First-principles data

With RPBE on rescaled rev-vdW-DF2 geometries, we obtain for Co/Si-terminated CoSi(100) with Cl in a subsurface interstitial position (1.3 × 10¹⁴ Cl atoms/cm², most stable position in the 2.15–4.3 Å depth range) (remark: the same calculation in rev-vdW-DF2 missed its lab check on pure metals; metastable, as a structure with a displaced host atom lies over 1 eV lower) an energy relative to Cl on the surface of 9.64 eV.